First-principles data

Q: What does HSE06 hybrid DFT give for the neutral oxygen vacancy (site 2 of 2) in BaTa5O8 (barium tantalum oxide) (P4/m) (28-atom supercell, referenced to the pure elements) (remark: doubtful: it includes the strain energy of another functional's geometry)?
A: The E_f is 5.9 eV.

Task: estimate the DFT (PBEsol) result for neutral lithium in an interstitial position in Mg2CdHgTe4 (magnesium cadmium mercury telluride) (Amm2) (32-atom supercell, referenced to the pure elements).
Answer: E_f -0.3 eV

Q: What does r²SCAN+rVV10 give for the neutral gold vacancy in Y-Au-Bi compound YAuBi2 (P4/mmm) (32-atom supercell, referenced to the pure elements)?
A: The E_f is 0.4 eV.

Task: estimate the r2SCAN meta-GGA result for a neutral Ni vacancy in YNiB4 (I4/mmm) (24-atom cell, from the pure elements).
Answer: E_f 2.8 eV